Simulation summary

When H1 Na1 O4 Te1 (space group P21/c, monoclinic) is calculated with MACE-MPA-0 (machine-learned potential) (remark: without LO-TO splitting), the highest zone-center phonon frequency is 2894 cm-1.
We ran r2SCAN+rVV10 on S2 Ti1 (space group P-3m1, trigonal) (ε_biax = +1.2% in the (0001) plane) (remark: without LO-TO splitting) and found that its highest zone-center phonon frequency is 369 cm-1.